Simulation summary

At the DFT-r2SCAN level, alpha-dimagnesium tricarbide shows a bulk-to-shear modulus ratio of 1.95, a vl of 8.50 km/s, a transverse sound velocity of 4.69 km/s, a Debye-averaged speed of sound of 5.23 km/s, a Debye temperature θD of 670 K and a glass limit of κ_lat of 1.8 W/mK.
At the DFT-r2SCAN level, Al8Hf3Rh4 [No. 225] (remark: metallic, and in good metals electrons carry most of the heat) shows a bulk-to-shear modulus ratio of 1.66, a vl of 5.99 km/s, a transverse sound velocity of 3.46 km/s, a Debye-averaged speed of sound of 3.84 km/s, a Debye temperature θD of 458 K and a glass limit of κ_lat of 1.2 W/mK.
At the DFT-r2SCAN level, MgZrO3 [R3c] shows a bulk-to-shear modulus ratio of 1.81, a vl of 7.70 km/s, a transverse sound velocity of 4.34 km/s, a Debye-averaged speed of sound of 4.83 km/s, a Debye temperature θD of 637 K and a glass limit of κ_lat of 1.8 W/mK.
According to DFT-r2SCAN, La6MnSn2S14 [P3] has a bulk-to-shear modulus ratio of 2.10, a vl of 4.56 km/s, a transverse sound velocity of 2.46 km/s, a Debye-averaged speed of sound of 2.75 km/s, a Debye temperature θD of 282 K and a glass limit of κ_lat of 0.63 W/mK.